Calculated properties

| Formula | Space group | System | Method | Lattice thermal conductivity [W/(m K)] | Isotopically pure lattice thermal conductivity [W/(m K)] | Lattice thermal conductivity in 100 nm grains [W/(m K)] | Lattice thermal diffusivity [mm²/s] | Isochoric heat capacity [MJ/(m³ K)] | Heat capacity weighted anharmonic linewidth percent of frequency |
|---|---|---|---|---|---|---|---|---|---|
| CrEuTeO6 | P-31c, No. 163 | at a temperature of 600 K | r2SCAN meta-GGA | 4.2 | 4.2 | 3.4 | 1.4 | 2.98 | 2.2 |